Calculated properties

| formula | space group | system | functional | remark | magnetic moment [μB per atom] |
|---|---|---|---|---|---|
| Hf3 Mn1 N1(110) surface | No. 63 | 9.3 Å thick film | HSE06 hybrid DFT | - | 0.6 |
| Ga1 Mn1 Ni3 | - | (110) slab, around 8 Å in thickness, indices relative to the ordered structure's axes | r2SCAN meta-GGA | - | 1.0 |
| Ge1 Mn1 Ni1 | No. 63 | - | r2SCAN meta-GGA | - | 1.3 |
| Cl1 Mn1 S2 Sb1(010) surface | No. 62 | 7.5 Å thick film | r2SCAN+rVV10 | not the ground state | 1.0 |